First-principles data

crystal	symmetry	theory	reflectance (450 nm) [%]	reflectance (550 nm) [%]	reflectance (633 nm) [%]	reflectance (650 nm) [%]
D03 Mg3La	-	DFT-r2SCAN	68	68	60	59
Sc2Cu3Al	P63/mmc	DFT-r2SCAN	51	60	58	59
Ni8HfMg3	R3m, no. 160	DFT-r2SCAN	50	59	64	64
Cu2IrGa	F-43m	DFT-r2SCAN	51	59	60	60
Ni2YCe2Si2	R-3m, no. 166	DFT-r2SCAN	49	55	58	58
Au2SbF8	C2/m, no. 12	r2SCAN+rVV10	22	6	26	29
Ga3Cu4Mg2	Cmce, no. 64	DFT-r2SCAN	67	65	73	74
AlZnZr3	Cmcm, no. 63	DFT-r2SCAN	58	61	58	58
δ3-MoN	-	DFT-r2SCAN	51	52	58	59
NiInSn3	C2/m	DFT-r2SCAN	72	73	73	74
Cu6NiSc2	C2/m, no. 12	DFT-r2SCAN	50	52	56	57
CaPtGaSn	C2/m	DFT-r2SCAN	51	50	50	50
RhCaSr3	C2/m, no. 12	DFT-r2SCAN	49	47	54	55
Cu8AgSe6	R-3, no. 148	DFT-r2SCAN	30	25	22	24
In3Zn3La2	Pmmm, no. 47	DFT-r2SCAN	64	71	73	74
SrAgGaGe2	I-4m2	DFT-r2SCAN	53	55	52	51
Ni2CuAuZn4	R-3m	DFT-r2SCAN	51	43	57	62
InZnRh2	Fm-3m, no. 225	DFT-r2SCAN	51	54	53	52
Al3Pt2Ru	P4/mmm, no. 123	DFT-r2SCAN	43	58	57	58
Al4AuSr2Si3	P-4m2, no. 115	DFT-r2SCAN	56	53	57	58
IrCo2Zr5	I4/mcm, no. 140	DFT-r2SCAN	54	56	59	59
ZnRh5Mo4	P4/mmm, no. 123	DFT-r2SCAN	65	67	66	66
MnNi5	P-62m	DFT-r2SCAN	55	61	66	66
Zr2SbSe6	C2/m	r2SCAN+rVV10	34	30	32	32